{"formula": "Pd2Ag5", "sg": "P-1", "case": "neutral vacancy on the Ag sublattice (next to 6 Ag and 6 Pd), 28-atom supercell", "xc": "r2SCAN+SOC", "density of states within about 0.4 eV of the Fermi level [states/eV per atom]": 0.276}